| crystal | case | functional | remark | average Ni–Ni bond length [angstrom] | mean d(Ni-Ta) [angstrom] | average Ta–Ta bond length [angstrom] |
|---|---|---|---|---|---|---|
| amorphous Ni50Ta50 | without spin, neighbours within 0.45 Å of the summed covalent radii | r2SCAN meta-GGA | a learned potential made the glass | 2.53 | 2.71 | 3.10 |